Simulation summary

Calculations on Zn2As2O7 (space group Fdd2) with DFT-r2SCAN yield a bulk modulus B of 98 GPa. Calculations on LiSrSb (space group Pnma) with DFT-r2SCAN yield a bulk modulus B of 36 GPa. With DFT-r2SCAN, we obtain for RbNi12CuZn9Sb2 (space group P4/mmm) a bulk modulus B of 87 GPa. Calculations on FrScTe2 (space group C2/c) with DFT-r2SCAN yield a bulk modulus B of 16 GPa.